When a Rhᵢ center in monoclinic HfO₂ (P2₁/c) (charge 0, spin 1/2, about C1 symmetry, nucleus: O with 3 Hf at 2.10 to 2.14 Å and 1 Rh at 2.22 Å, 2.22 Å from the atom with the most spin) is calculated with r²SCAN on HSE06 geometries (remark: this charge is never the stable one; in a test radical the isotropic part was over 25% off the all-electron value), the isotropic ¹⁷O hyperfine coupling a is -53.0 MHz and the axial ¹⁷O hyperfine coupling b (A∥ = a + 2b) is -9.91 MHz.